crystal & space group & theory & remark & energy of mixing from Sr2TiSnO6 and Ca2TiSnO6 in the P4/mmm structure [meV/atom] \\
\hline
SrCaTiSnO$_6$ & Pmmm & rigid-ion Morse (force field) & doubtful: the cell and its end members may not have kept one structure & 2.238 \\